Calculated properties

Formula; Space group; Case; Functional; Remark; Maximum zone-center phonon frequency (no LO-TO splitting) [cm⁻¹]; observed
CuLiS; P-6m2, No. 187; -; PET-OMat-S (machine-learned potential); without LO-TO splitting; 304; -
LN-type zinc metastannate; -; uniaxial [1-100] strain of +3%; DFT-r2SCAN; without LO-TO splitting; 690; -
Al2InLi3Te6; I-4, No. 82; -; DFT-r2SCAN; without LO-TO splitting; 348; -
NiAs2 (nickel diarsenide); C2/c, No. 15; -; PET-OMAD-S (machine-learned potential); without LO-TO splitting; 319; -
NiAuPb2; P-3m1; -3.6% biaxial strain in the (10-10) plane, other dimensions held; DFT-HSE06; without LO-TO splitting; 251; -
ScHBrI; P63mc; -; rVV10; without LO-TO splitting; 896; -
NiRh2Hf; P4/mmm, No. 123; -; SevenNet-l3i5 (machine-learned potential); without LO-TO splitting; 234; -
rock-salt PbSe; Fm-3m; +3.6% shear strain between [001] and [110]; PET-OMat-S (machine-learned potential); without LO-TO splitting; 37; unstrained PbSe (Fm-3m): zone-centre TO phonon = 44 cm⁻¹ (300 K)
SnCoCd2; P6_3/mmc, No. 194; -; DFT-PBEsol; without LO-TO splitting; 218; -
Hf3CN2; Immm; on the lattice of Hf3BN2; DFT-r2SCAN; without LO-TO splitting; 590; -
AlSc2YN4; R-3m, No. 166; at 3 GPa; PET-OMat-S (machine-learned potential); without LO-TO splitting; 657; -
Sr2PdTeO6; C2/m; -; DFT-PBEsol; without LO-TO splitting; 695; -